We ran rev-vdW-DF2 on ScGe2GaTe5 (P3m1, no. 156) (at the lattice parameters of ScGe2SbTe5) and found that its DOS within ~0.2 eV of E_F is 0.387 states/eV per atom.

We ran rev-vdW-DF2 on dimercury difluoride (HgF) (P63mc, no. 186) and found that its DOS within ~0.2 eV of E_F is 0.301 states/eV per atom, its ⟨v_F⟩ is 6.777 10⁵ m/s and its energy difference ΔE with respect to the I4/mmm phase is 306.5 meV atom⁻¹.

When Gd3AlC (Pm-3m) (+1% biaxial strain in the (001) plane) is calculated with DFT-LDA, the DOS within ~0.2 eV of E_F is 0.522 states/eV per atom, the spin polarization near the Fermi level is -19.31 % and the highest spin moment of any atom is 6.954 μB.

We ran DFT-LDA on InBC (P-6m2, no. 187) and found that its DOS within ~0.2 eV of E_F is 0.220 states/eV per atom and its ⟨v_F⟩ is 8.481 10⁵ m/s.

When Ti4ZnSiC2 (P-6m2, no. 187) is calculated with vdW-DF2, the DOS within ~0.2 eV of E_F is 0.539 states/eV per atom.

When elemental gallium-I (at 8 gigapascals) is calculated with r²SCAN, the DOS within ~0.2 eV of E_F is 0.146 states/eV per atom.

We ran LAK on Pd4GeSi3 (Pm) and found that its DOS within ~0.2 eV of E_F is 0.237 states/eV per atom.

When Ni6MgAlC2 (P4/mmm) (+3% biaxial strain in the (001) plane) is calculated with LAK, the DOS within ~0.2 eV of E_F is 0.547 states/eV per atom.